Calculated properties

We ran r2SCAN on AcSn3 (P63/mmc) and found that its magnetic moment is 0.0 μB per atom.
When K5Na24 (No. 217) is calculated with r2SCAN, the magnetic moment is 0.0 μB per atom.
We ran r2SCAN on Cd3Zn4Al4Se12 (No. 1) and found that its magnetic moment is 0.0 μB per atom.
When Tl3VO4 (No. 44) is calculated with r2SCAN+rVV10, the magnetic moment is 0.0 μB per atom.
When ScGa3N4 (No. 63) is calculated with HSE06, the magnetic moment is 0.0 μB per atom.
When MnP-type IrSi (No. 62) is calculated with r2SCAN+rVV10, the magnetic moment is 0.0 μB per atom.
We ran r2SCAN+rVV10 on Li3Cd28VSe32 (No. 146) and found that its magnetic moment is 0.0 μB per atom.
We ran r2SCAN on PtZn3 (Cm) and found that its magnetic moment is 0.0 μB per atom.